DFT results

We ran r2SCAN+rVV10 on BiLa4Se3 (Pmmm) and found that its shear modulus is 35 GPa and its Young's modulus is 90 GPa.
When PtBiTe (P-3m1) is calculated with DFT-r2SCAN, the density is 11.00 g/cm³, the energy above competing phases is 20 meV/atom, the cohesive energy is 3.76 eV/atom and the states at Fermi level is 0.41 per eV per atom. As measured, PtBiTe (maslovite, Pa-3) has a density of 11.81 g/cm³.
When Pd3NiSi4 (P21/m) is calculated with DFT-r2SCAN, the bulk modulus is 167 GPa.
We ran DFT-HSE06 on MgLa2Te3Se (Pnma) and found that its volume is 37.4 Å³ per atom.